DFT results

We ran r2SCAN meta-GGA on Y6Pt2C [P21/c, monoclinic] and found that its 4d-projected local density of states at the Fermi level per eV per yttrium atom is 1.06, its 5d-projected local density of states at the Fermi level per eV per platinum atom is 0.15 and its 2p-projected local density of states at the Fermi level per eV per carbon atom is 0.18.
When Sc3RuC4 [Immm, orthorhombic] is calculated with r2SCAN meta-GGA, the 3d-projected local density of states at the Fermi level per eV per scandium atom is 0.28, the 4d-projected local density of states at the Fermi level per eV per ruthenium atom is 0.68 and the 2p-projected local density of states at the Fermi level per eV per carbon atom is 0.23.
We ran r2SCAN meta-GGA on Zr4RhPd [Cmmm, orthorhombic] and found that its 4d-projected local density of states at the Fermi level per eV per zirconium atom is 0.64, its 4d-projected local density of states at the Fermi level per eV per rhodium atom is 0.37 and its 4d-projected local density of states at the Fermi level per eV per palladium atom is 0.23.
We ran r2SCAN meta-GGA on Ti2RhPtGa2 [P-6m2, hexagonal] and found that its 3d-projected local density of states at the Fermi level per eV per titanium atom is 1.03, its 4d-projected local density of states at the Fermi level per eV per rhodium atom is 0.43, its 5d-projected local density of states at the Fermi level per eV per platinum atom is 0.28, its 4s-projected local density of states at the Fermi level per eV per gallium atom is 0.048 and its 4p-projected local density of states at the Fermi level per eV per gallium atom is 0.30.
When LaYCu4Sn4 [P4mm] is calculated with r2SCAN meta-GGA, the 5d-projected local density of states at the Fermi level per eV per lanthanum atom is 0.48, the 4f-projected local density of states at the Fermi level per eV per lanthanum atom is 0.099, the 4d-projected local density of states at the Fermi level per eV per yttrium atom is 0.49, the 3d-projected local density of states at the Fermi level per eV per copper atom is 0.096, the 5s-projected local density of states at the Fermi level per eV per tin atom is 0.046 and the 5p-projected local density of states at the Fermi level per eV per tin atom is 0.32.
We ran r2SCAN meta-GGA on Sc2PdSe [Cmcm] and found that its 3d-projected local density of states at the Fermi level per eV per scandium atom is 0.94, its 4d-projected local density of states at the Fermi level per eV per palladium atom is 0.14 and its 4p-projected local density of states at the Fermi level per eV per selenium atom is 0.071.
When SrPdN [P42/mmc] is calculated with r2SCAN meta-GGA, the 4d-projected local density of states at the Fermi level per eV per strontium atom is 0.14, the 4d-projected local density of states at the Fermi level per eV per palladium atom is 0.47 and the 2p-projected local density of states at the Fermi level per eV per nitrogen atom is 0.53.
When Pt3AlB [R-3c, rhombohedral] is calculated with r2SCAN meta-GGA, the 5d-projected local density of states at the Fermi level per eV per platinum atom is 0.11, the 3p-projected local density of states at the Fermi level per eV per aluminum atom is 0.10 and the 2p-projected local density of states at the Fermi level per eV per boron atom is 0.10.
When Ba5RhPd [C2/c, monoclinic] is calculated with r2SCAN meta-GGA, the 5d-projected local density of states at the Fermi level per eV per barium atom is 0.65, the 4d-projected local density of states at the Fermi level per eV per rhodium atom is 0.12 and the 4d-projected local density of states at the Fermi level per eV per palladium atom is 0.042.
When Mg2Rh3Ga [Cmmm, orthorhombic] is calculated with r2SCAN meta-GGA, the 4d-projected local density of states at the Fermi level per eV per rhodium atom is 0.45, the 4s-projected local density of states at the Fermi level per eV per gallium atom is 0.028 and the 4p-projected local density of states at the Fermi level per eV per gallium atom is 0.25.
We ran r2SCAN meta-GGA on YCuAg2 [Cmcm] and found that its 4d-projected local density of states at the Fermi level per eV per yttrium atom is 0.94, its 3d-projected local density of states at the Fermi level per eV per copper atom is 0.079 and its 4d-projected local density of states at the Fermi level per eV per silver atom is 0.040.
When CaLaNi2As2 [P-3m1] is calculated with r2SCAN meta-GGA, the 3d-projected local density of states at the Fermi level per eV per calcium atom is 0.096, the 5d-projected local density of states at the Fermi level per eV per lanthanum atom is 0.18, the 4f-projected local density of states at the Fermi level per eV per lanthanum atom is 0.043, the 3d-projected local density of states at the Fermi level per eV per nickel atom is 0.41, the 4s-projected local density of states at the Fermi level per eV per arsenic atom is 0.009 and the 4p-projected local density of states at the Fermi level per eV per arsenic atom is 0.22.
We ran r2SCAN meta-GGA on MoCo2Ir [Cmcm] and found that its 4d-projected local density of states at the Fermi level per eV per molybdenum atom is 0.35, its 3d-projected local density of states at the Fermi level per eV per cobalt atom is 0.49 and its 5d-projected local density of states at the Fermi level per eV per iridium atom is 0.36.
When Fe4PdAl5 [P4/mmm, tetragonal] is calculated with r2SCAN meta-GGA, the 3d-projected local density of states at the Fermi level per eV per iron atom is 0.81, the 4d-projected local density of states at the Fermi level per eV per palladium atom is 0.16 and the 3p-projected local density of states at the Fermi level per eV per aluminum atom is 0.14.
When Hf3Mn2Fe7 [R-3m, rhombohedral] is calculated with r2SCAN meta-GGA, the 5d-projected local density of states at the Fermi level per eV per hafnium atom is 0.53, the 3d-projected local density of states at the Fermi level per eV per manganese atom is 0.72 and the 3d-projected local density of states at the Fermi level per eV per iron atom is 0.50.
When W2Ru5Ir [I4/mmm, tetragonal] is calculated with r2SCAN meta-GGA, the 5d-projected local density of states at the Fermi level per eV per tungsten atom is 0.30, the 4d-projected local density of states at the Fermi level per eV per ruthenium atom is 0.82 and the 5d-projected local density of states at the Fermi level per eV per iridium atom is 0.44.